When YAu2Al2 (space group I4/mmm) is calculated with MACE-MPA-0 (machine-learned potential), the lowest zone-center optical phonon frequency (negative if imaginary) is 60.52 cm^-1. When ScFeSi (space group P4/nmm) is calculated with DFT-r2SCAN, the lowest zone-center optical phonon frequency (negative if imaginary) is 172.2 cm^-1. We ran MACE-MPA-0 (machine-learned potential) on V3Mo (space group Immm) and found that its lowest zone-center optical phonon frequency (negative if imaginary) is 205.5 cm^-1. We ran MACE-MPA-0 (machine-learned potential) on Cr2CoC (space group Pnma) and found that its lowest zone-center optical phonon frequency (negative if imaginary) is 113.3 cm^-1.